Within r²SCAN, the (11-20) surface of CoAl (cobalt monoaluminide) (space group P3m1) (6.7 Å film) is found to have a net magnetic moment of 0.78 μB/atom.
Within r²SCAN, MoWFe4Pt6 (space group I4/mmm) is found to have a net magnetic moment of 1.19 μB/atom.
Within GGA-PBEsol, Pd2Co2Ni2Ge3 (space group Amm2) is found to have a net magnetic moment of 0.04 μB/atom.
Within vdW-DF-cx, the (1 1 1) surface of RhNi3 (space group Pm-3m) (8.2 Å film) is found to have a net magnetic moment of 0.71 μB/atom.
The (1 0 1) surface of Tb2O2Te (terbium oxide telluride) (space group I4/mmm) (3.7 Å film) was studied in HSE03, where its net magnetic moment equals 2.40 μB/atom.
Within r²SCAN, UGeTe (space group I4/mmm) is found to have a net magnetic moment of 0.71 μB/atom.
Sc3CoIn2 (space group P4/mmm) was studied in LDA+SOC, where its net magnetic moment equals 0.04 μB/atom.
Within r2SCAN+rVV10, ZnVO3 (space group Cmcm) is found to have a net magnetic moment of 0.20 μB/atom.
The (11-20) surface of MnPtGe (space group P-6m2) (4.2 Å film) was studied in r²SCAN, where its net magnetic moment equals 1.42 μB/atom.
A film with its surfaces parallel to the (11-20) planes of CsReCl6 (about 14 Å thick (on the ordered crystal's own axes)) was studied in HSE, where its net magnetic moment equals 0.25 μB/atom.
The (0 0 1) surface of NaCl-type cerium monoantimonide (12.5 Å film) was studied in r²SCAN, where its net magnetic moment equals 0.50 μB/atom.
Within HISS, the (1 0 0) surface of Rb4IrO4 (space group I4/m) (8.2 Å film) (remark: not the ground state) is found to have a net magnetic moment of 0.33 μB/atom.
A film with its surfaces parallel to the (100) planes of CdCoOS (about 11 Å thick (on the ordered crystal's own axes), with Ca for the outermost Cd) was studied in BEEF-vdW (remark: doubtful: the cells may differ in a second way, such as a distortion that only some of them made, so their differences needn't come from the stated change), where its net magnetic moment equals 0.58 μB/atom.
Within vdW-DF, the (1 1 0) surface of TaFeRhZn (space group F-43m) (10.6 Å film) is found to have a net magnetic moment of 0.15 μB/atom.
AlCoNiCu (space group Pmmm) was studied in HSE, where its net magnetic moment equals 0.42 μB/atom.
Within r²SCAN, CoPt2Ni3 (space group P3m1) is found to have a net magnetic moment of 0.81 μB/atom.
Ti6Nb3Fe2Co (space group Cmmm) was studied in GGA-PBEsol, where its net magnetic moment equals 0.05 μB/atom.
Within GGA-PBEsol, a film with its surfaces parallel to the (0001) planes of TaNb2Co9 (about 12 Å thick (on the ordered crystal's own axes), with Al for the outermost Co) is found to have a net magnetic moment of 0.09 μB/atom.
Mg2VI6 (space group P-31m) was studied in r²SCAN, where its net magnetic moment equals 0.33 μB/atom.
The (1 1 0) surface of LaCu2F6 (space group C2/m) (7.4 Å film) was studied in WC, where its net magnetic moment equals 0.11 μB/atom.
The (1 0 0) surface of MgMnP (space group P4/nmm) (7.4 Å film) was studied in LDA, where its net magnetic moment equals 0.83 μB/atom.
Cd3MnS2Se2 (space group C2/m) was studied in HSE, where its net magnetic moment equals 0.62 μB/atom.
ScGa2CrO6 (space group R3) was studied in r²SCAN, where its net magnetic moment equals 0.30 μB/atom.
The (1 1 1) surface of Mn3Pt (space group Pm-3m) (8.3 Å film) was studied in GGA-PBEsol (remark: doubtful), where its net magnetic moment equals 0.11 μB/atom.
Within optB88-vdW, a film with its surfaces parallel to the (0001) planes of Fe2Co3 (about 8 Å thick ({111} on the underlying cubic axes), with Ni for the outermost Co) is found to have a net magnetic moment of 1.90 μB/atom.
Within GGA-PBEsol, the (0 1 0) surface of FePd2Ni6 (space group C2/m) (3.6 Å film) is found to have a net magnetic moment of 0.90 μB/atom.
Within PBEsol+U, FeWO4Cl (space group P4/nmm) (remark: not the ground state) is found to have a net magnetic moment of 0.71 μB/atom.
A film with its surfaces parallel to the (11-20) planes of Fe3CoNi (about 7 Å thick, with Mn for the outermost Fe) was studied in r²SCAN, where its net magnetic moment equals 2.48 μB/atom.
Within HSE, the (1 0 0) surface of Li2MnTeO6 (space group C2) (4.7 Å film) is found to have a net magnetic moment of 0.30 μB/atom.
Fe3CoNi6 (space group P21/m) was studied in r2SCAN+rVV10, where its net magnetic moment equals 1.49 μB/atom.
The (1 1 0) surface of TiMnIrSn (space group F-43m) (4.4 Å film) was studied in LDA (remark: doubtful), where its net magnetic moment equals 0.68 μB/atom.
Ba2CoVO6 (space group Fm-3m) was studied in LDA (remark: doubtful: the run may have ended in a false, metastable or unconverged electronic or spin state), where its net magnetic moment equals 0.19 μB/atom.